Compound & Space group & System & Theory & Remark & Result & experiment \\
\hline
gas-phase reaction ZrF3Cl → ZrF3 + Cl & - & - & CCSD(T)//PBE0-D3(BJ) & not checked against measurements & BDE at 298 K 489.7 kJ mol⁻¹ & - \\
4H-SiC & - & Be-for-C substitution, k configuration on the C sublattice, M(q = 0) = 2 μ_B, M(q = -1) = 1 μ_B & DD-r2SCAN & the same atoms are lower as another defect; the spin is unsure & (0/-) charge transition level above the VBM 1.82 eV; (0/-) charge transition level below the CBM 1.68 eV & SiC (6H, P63mc): defect level above the valence band = 0.6 eV (for Be, acceptor); SiC (phase not stated): defect level above the valence band = 0.6 eV (for Be, acceptor, simplified-model analysis, Hall measurements) \\
NbSi2 & P6222 & interstitial P & PBEsol & not checked against measurements & formation energy above that of the most favorable P site, at the Nb-rich extreme where the formation energy of a native defect falls to zero 4.47 eV; formation energy above that of the most favorable P site, at the Si-rich extreme where the formation energy of a native defect falls to zero 2.29 eV; formation energy relative to the most stable P site, at the midpoint of the chemical potential range 3.38 eV & - \\
gas-phase dissociative ionization e⁻ + GaH(NMe2) → GaH⁺ + NMe2 + 2 e⁻ & - & - & PBE0-D3(BJ)//ωB97X-D3(BJ) & not checked against measurements & thermodynamic energy threshold E_thr at 0 K 9.98 eV & - \\
clean CoSi₂(111) surface with Si–Co–Si trilayer termination & - & intact adsorbed Co(CO)3(NO), at a coverage of 0.91/nm² & r2SCAN on r2SCAN+rVV10 geometries & at best metastable, as a reacted form is lower & surface work function in the presence of the adsorbate 5.26 eV & - \\
one Pd atom on a substrate-free GaS single layer with an isolated S vacancy in the uppermost S plane & - & - & HSE06+rVV10 on r2SCAN+rVV10 geometries & the same calculation in r2SCAN+rVV10 missed its lab check & Eb at the lowest-energy site, relative to the free atom (positive = bound) 4.44 eV; transition-state energy relative to the isolated atom, for passage through the sheet -1.50 eV; energy of the lowest-energy site referenced to the adatom on the pristine sheet -2.57 eV; relative energy of the pass-through transition state (zero: adatom on pristine sheet) 0.38 eV & - \\
reaction GeH₂I₂(g) + e⁻ → GeH₂I(g) + I⁻(g) & - & - & B2GP-PLYP-D3(BJ)//ωB97X-D3(BJ) & not checked against measurements & thermodynamic energy threshold E_thr at 0 K -0.18 eV & - \\
InGaZnO₄ & P2/m, monoclinic & defect pair of a Si-for-Ga substitution and a vacant O site, with an ordered cation distribution, O site with local environment 2 Ga + 2 Zn, mean neighbour distance 1.99 Å, net spin moment 1 μB when the charge is +2 and 0 μB when it is +1, in a metastable geometry when it is +2 & DD-r2SCAN + one-dimensional multiphonon theory with HSE06 coupling & one charge is never the lowest (negative U); the pair isn't bound at some charges; other routes probably dominate; depends on where the coupling is taken; such values missed their lab check badly, and real capture can be far faster & σp (direct multiphonon, 300 K, q = +1) 3.7e-22 cm² & - \\
gas-phase reaction Si(CH3)3(OCH3) + SiF(OSiH3)3 → SiF(CH3)3 + Si(OCH3)(OSiH3)3 & - & second reactant: a molecular model of a fluoride; surface modeled: silica & transition-state theory with Eckart tunneling on ωB97M-V//ωB97X-D3(BJ) & not checked against measurements & log10 of the bimolecular rate constant in cm³/(molecule·s) at 100 °C (high-pressure limit) -29.6; log10 of the bimolecular rate constant in cm³/(molecule·s) at 200 °C (high-pressure limit) -26.9; log10 of the bimolecular rate constant in cm³/(molecule·s) at 300 °C (high-pressure limit) -25.2; log10 of the bimolecular rate constant in cm³/(molecule·s) at 400 °C (high-pressure limit) -23.9 & - \\
LuSi & Cmcm, orthorhombic & Si-rich by 0.2 at.% & RPBE + transition-state theory with r2SCAN vibrations & the same calculation in r2SCAN missed its lab check on diffusion in compounds; a lower path may exist & activation energy for net-transport (non-tracer) diffusion of Lu along the c axis at 300 °C 1.97 eV; log10 of the mass-transport (non-tracer) diffusion coefficient of Lu along the c axis in cm²/s at 100 °C -32.3; log10 of the mass-transport (non-tracer) diffusion coefficient of Lu along the c axis in cm²/s at 300 °C -23.0; log10 of the mass-transport (non-tracer) diffusion coefficient of Lu along the c axis in cm²/s at 400 °C -20.5 & - \\
adsorbed CH₃N(CH)CHCN(CH₂)CH₃ on Co(0001) & - & - & rev-vdW-DF2 & - & shortest interfacial C–Co bond, adsorbate C to surface Co 1.90 Å; shortest interfacial N–Co bond, adsorbate N to surface Co 2.02 Å; longest C–N bond in the adsorbed species 1.47 Å; C–C bond distance in the adsorbate 1.43 Å & - \\
the gas-phase reaction Al(Me-amd)(CH3)2 → AlH(CH3)2 + CH3NC(CH3)NCH2 & - & Me-amd: N,N'-dimethylacetamidinate & optB88-vdW//ωB97M-V & the same calculation in ωB97M-V missed its lab check on main-group barriers; the saddle lies below the separated products; a bond opens before this saddle, over an unknown barrier & enthalpy barrier at 298 K for one step 176.1 kJ mol⁻¹ & - \\
Al(CH₂CHCH₂)* → Al* + CH₂CHCH₂* on the Al/Rh-terminated RhAl(110) surface & - & - & harmonic transition-state theory on rev-vdW-DF2 & this method missed its lab check on barriers & log10 of the forward rate constant in s⁻¹ at 200 °C 5.1; log10 of the forward rate constant in s⁻¹ at 300 °C 6.2; log10 of the forward rate constant in s⁻¹ at 400 °C 6.9; log₁₀(k_−1/s⁻¹), reverse step, per site with θ = 1 for each reacting adsorbate, T = 300 °C 6.9 & - \\
α-Ti & - & W at a substitutional site & r2SCAN & the same calculation in PBEsol missed its lab check & V_rel -2.2 Å3; dE_f/dε for biaxial strain in the (001) plane, tension positive 28 meV/%; strain derivative of the defect formation energy for uniaxial stress along [100] (tensile strain positive), minimum over defect orientations -24 meV/%; highest slope of formation energy vs. tensile strain among defect orientations, uniaxial stress along [100] 25 meV/% & - \\
dehydrated amorphous SiO₂ surface exposing strained silicon atoms and bearing 1.4 free OH groups per square nanometer & - & N atom (in C2H6N; bonded to 2 C, and to Si of the surface) of reacted ZrCp(NMe2)3 (split into C9H17N2Zr (on O) and C2H6N (on Si)), at a coverage of 0.69/nm² & r2SCAN+rVV10 & one small patch, and a learned potential made the glass; the surface is metastable, as it has a lower form; other products may be lower & shortest N-C bond distance 1.45 Å; maximum N–C bond length 1.46 Å; N(adsorbate)-Si(surface) bond distance 1.69 Å; z coordinate relative to the highest non-hydrogen atom of the slab without adsorbate 0.1 Å & - \\
bare Mo(110) & - & F atom (bonded to 3 Mo of the surface; one of 3 alike) of the adsorbed product of the step WF4* → WF3* + F* (earlier: WF6 dissociates at its bond to F, then the fragment gives F to the face), coverage 0.89 per nm² & PBEsol ΔSCF on r2SCAN+rVV10 geometries & its lab check passed, but had no case like this; the product may have lower forms & F 1s core-level binding energy relative to EF (calibrated against one experimental peak) 684.67 eV & - \\
Pt adatom on bare InP(110) & - & - & rev-vdW-DF2 & the same calculation in r2SCAN+rVV10 missed its lab check on barriers; the adatom is metastable, as it's lower once it enters or rearranges the surface; it may sink or react before it hops & activation energy for adatom hopping along the easiest direction 0.652 eV; second-lowest directional hopping barrier for surface diffusion 1.132 eV & - \\
Si(111), with one CH3 on each top Si atom & - & etch step (*Si)3Si(CH3) + H2O(g) → (*Si)3Si(OH) + CH4(g) (H2O replacing CH3), 1.15 nm² surface cell & r2SCAN+rVV10 & - & Si-O separation at the saddle point (bond formed in the reaction) 2.89 Å; C-H separation at the saddle point (bond formed in the reaction) 1.24 Å; O-H separation at the saddle point (bond broken in the reaction) 1.42 Å; Si-C separation at the saddle point (bond broken in the reaction) 2.26 Å; ν_imag of the transition state (lower bound) 709 cm^-1 & - \\
pristine (10-10)-oriented slab of wurtzite-phase ZnO & - & C atom (in C6H18HfN3; bonded to 3 H and N; one of 6 alike) of the adsorbed product of the step Hf(NMe2)4 → Hf(NMe2)3* + NMe2*, at a coverage of 0.75/nm² & r2SCAN ΔSCF on r2SCAN+rVV10 geometries & not checked against measurements; the product may have lower forms & core-level shift (CLS) of C 1s referenced to the C atom with 3 H and one N as nearest neighbors in an isolated Hf(NMe2)4 molecule -0.18 eV; C 1s core-level shift in the initial-state approximation, referenced to C bonded to 3 H and N in gas-phase Hf[N(CH3)2]4 0.87 eV; screening component of ΔEB(C 1s) vs. C bound to 3 H and N in TDMAH vapor -1.05 eV & - \\
*Ru(C₂H₄) → *Ru + *C₂H₄ on Ru(0001) & - & - & harmonic transition-state theory on RPBE//rev-vdW-DF2 & - & log10 of the forward rate constant in s⁻¹ at 200 °C 7.1; log10 of the forward rate constant in s⁻¹ at 300 °C 8.1; log10 of the forward rate constant in s⁻¹ at 400 °C 8.9; log₁₀(k_−1/s⁻¹), reverse step, per site with θ = 1 for each reacting adsorbate, T = 300 °C 8.4 & - \\
water attack on cluster-modeled SiO₂ (Si(OSiH₃)₃-OH) with Si-O bond rupture in aqueous solution & - & +3 explicit H2O, pure H2O, associative & r2SCAN-D4/SMD//B3LYP-D4 & this method missed its lab check & Gibbs free energy barrier at 25 °C (largest rise from the reactants or any preceding minimum) 68.4 kJ mol⁻¹; log10 k (Eyring, per bond, k in s⁻¹, 25 °C, pure water) 0.8 & - \\
Ti(CH3CH(CH3)O)4 adsorbed on Al-terminated Al3Ti(110) precovered with 5.9 CH3 per nm² & - & surface cell area 1.87 nm² & optB88-vdW//rev-vdW-DF2 & the same calculation in rev-vdW-DF2 missed its lab check on clean surfaces; an adsorbed state may be short-lived & adsorption energy (negative values indicate binding) -1.06 eV & - \\
gas-phase dissociation InMe(iBu) → In(iBu) + CH3 & - & - & B2GP-PLYP-D3(BJ)//ωB97X-D3(BJ) & not checked against measurements & 0 K bond dissociation energy 1.04 eV & - \\
reaction H2* + Cl* → HCl* + H* on Mo/N-terminated β-Mo2N(001) & - & - & harmonic transition-state theory on r2SCAN+rVV10//rev-vdW-DF2 & the same calculation in rev-vdW-DF2 missed its lab check on barriers & log10 of the site-normalized forward rate constant in s⁻¹ at unit coverages, 200 °C -4.6; log10 of the site-normalized forward rate constant in s⁻¹ at unit coverages, 300 °C -1.3; log10 of the site-normalized forward rate constant in s⁻¹ at unit coverages, 400 °C 1.0; log₁₀(k_−1/s⁻¹), reverse step, per site with θ = 1 for each reacting adsorbate, T = 300 °C 12.4 & - \\